r²SCAN-L gives the Cr-Ru-Pt compound CrRu2Pt3 (Amm2, #38) (remark: doubtful: it includes the strain energy of another functional's geometry) an energy of mixing from CrRu5 and CrPt5 in the P-62m structure of 34.82 meV/atom.